Computed values

When SiO2 (P3121) is measured, the band gap is 9.0 eV (quartz, approximate). alpha-quartz silicon dioxide was studied in DFT (PBEsol), where its theoretical band gap equals 5.60 eV.
A neutral vacancy on the gallium sublattice (V_Ga) in rhombohedral ordered Al₁.₅Ga₀.₅O₃ [R3̄, #148] (pure-element reservoirs, 40-atom supercell) was studied in DFT (PBE), where its formation energy equals 8.59 eV.
Within DFT (LDA), alpha-quartz germanium oxide [P3₂21, #154] is found to have a highest zone-centre vibration of the computed cell of 866.2 cm⁻¹.
As measured, In2Te5 (phase not stated) has a formation enthalpy of -175.3 kJ/mol, or -0.2596 eV/atom (298.15 K). tetragonal diindium pentatelluride (In₂Te₅) [I4/m, #87] was studied in DFT (PBE), where its formation energy equals -0.23 eV/atom.
Within HSEsol, the (110) face of cubic indium(III) nitride (thickness t = 5.4 Å) is found to have an ionization energy of 5.91 eV.
Within DFT (PBE), the (110) face of tetragonal RuNiAl₂ [P4/mmm, #123] (thickness t = 8.4 Å) (remark: doubtful: it includes the strain energy of another functional's geometry) is found to have a surface energy of 1.93 J/m2.
Within DFT (PBEsol), the (112̄0) face of hexagonal NiAg [P6̄m2, #187] (thickness t = 4.0 Å) (remark: doubtful) is found to have a net magnetic moment of 0.29 μB/atom.
Within DFT (PBE), the (112̄0) face of hexagonal ZrNbN₂ [P6̄m2, #187] (thickness t = 9.2 Å) is found to have a surface energy of 2.29 J/m2.